According to HSE06 on r2SCAN+rVV10 geometries, Ca-site-substituted CaTiO3 in the perovskite structure (6 Pb per 8 f.u.) (single quasirandom atomic arrangement, relaxed to σij = 0) (remark: not checked against measurements; functionals give different forms of the perovskite cell) has a total energy minus the combined energy of 0.25 CaTiO3 and 0.75 PbTiO3, each in the perovskite structure of 31.1 meV per formula unit.